| Crystal | Symmetry | System | Functional | Result |
|---|---|---|---|---|
| D03 Mg₃La | - | - | r2SCAN | bulk resistivity at room temperature 19.9 uOhm cm |
| CaSe₃ | No. 63 | - | r2SCAN+rVV10 | formation energy -0.96 eV atom⁻¹ |
| In₅GaP₄Sb₂ | No. 21 | [010] axis strained uniaxially by +0.5% | r2SCAN | average volume per atom 27.6 A^3/atom |
| Ba₃GeO₅ | No. 215 | - | mBEEF | me* 0.45 m0 |